{"formula": "4-layer stack of GaSe in AbbA BccB AbbA BccB stacking", "case": "sites lettered from the bottom, anions in capitals", "xc": "HSE06-D3(BJ) on r2SCAN+rVV10 geometries", "remark": "not checked against measurements", "out-of-plane potential difference (top minus bottom, in vacuum) [mV]": -14.8, "out-of-plane dipole moment per unit area P_2D (positive upward) [pC/m]": -0.131}
{"formula": "P21/c monoclinic phase of Hf0.5Zr0.5O2 with Ge dopants occupying 9.38% of cation sites", "case": "stress-free, one quasi-random Zr15Hf14Ge3O64 cell", "xc": "HSE06 on r2SCAN+rVV10 geometries", "remark": "not checked against measurements", "energy relative to the polar o-phase (Pca2_1) [meV per formula unit]": -55.2}
{"formula": "Fe(CO)5(s)", "case": "molecular crystal, space group C2/c, 2 formula units per primitive cell", "xc": "r2SCAN-D4//rev-vdW-DF2", "remark": "the same calculation in rev-vdW-DF2 missed its lab check on differences between like compounds; melting and decomposition are ignored; this method overstates metal-organics' vapor pressures, on average over tenfold", "log10 VP (Pa, -100 °C)": -2.1, "log10 VP (Pa, -50 °C)": 1.7, "log10 VP (Pa, 0 °C)": 4.0, "log10 VP (Pa, 25 °C)": 4.9, "temperature giving 1 Torr saturation vapor pressure over the solid [K]": 231}
{"formula": "the reaction IrCp(CO)2(g) + 1/2 H2(g) → Ir(s) + CpH(g) + 2 CO(g)", "xc": "rev-vdW-DF2", "remark": "this method missed its lab check, putting depositions too far uphill", "ΔE_elec of reaction [eV]": 1.17, "ΔG_rxn (200 °C, each gas at 1 bar) [eV]": 0.04, "ΔG_rxn (300 °C, each gas at 1 bar) [eV]": -0.18, "ΔG_rxn (400 °C, each gas at 1 bar) [eV]": -0.40}
{"formula": "gas-phase reaction e + GeO(OH)2 → OH⁺ + GeO(OH) + 2e", "xc": "CCSD(T)//ωB97X-D3(BJ)", "remark": "not checked against measurements", "thermochemical reaction threshold ΔE(0 K) [eV]": 16.96}
{"formula": "tetragonal polymorph of ZrO2 (P42/nmc) with 6.25% of its cation sites taken by Y and 6.25% by Nb", "case": "clamped to the polar phase's (001) plane at -2% biaxial strain, in its own lowest orientation, one quasi-random Zr28Y2Nb2O64 cell", "xc": "r2SCAN+rVV10", "remark": "this method missed its lab check", "energy relative to the polar orthorhombic Pca2_1 film [meV per formula unit]": -1.6}
{"formula": "wz-ZnO with a cation-site Be concentration of 41.7%", "case": "stress-free, one quasi-random Zn28Be20O48 cell", "xc": "r²SCAN", "remark": "not checked against measurements", "vL along c at constant D [km/s]": 7.45}
{"formula": "first transition state in the aqueous cleavage of the Si-N bond of Si(NH2)2F-NHSiH3 (a cluster model of silicon nitride) by water", "case": "4 further explicit waters, in pure water, associative path; at this point: Si-O forms", "xc": "B3LYP-D4/C-PCM", "length of the Si–N bond to the leaving group [Å]": 1.712, "magnitude of the imaginary frequency ν‡ [1/cm]": 52, "forming Si–O bond distance [Å]": 2.500, "entering group–reaction centre–leaving group angle [degrees]": 80}